* ZnNiP4O12 in C2/c: r2SCAN+U E<sub>f</sub> -2.27 eV/atom
* zircon-type YCrO<sub>4</sub>: r2SCAN+U E<sub>f</sub> -2.79 eV/atom